Simulation summary

tetragonal In4GeS3 (I4/mmm, no. 139), (100) surface, 8.4 Å thick film by PET-MAD-S 1.6 (machine-learned potential) -> surface energy 0.35 J/m2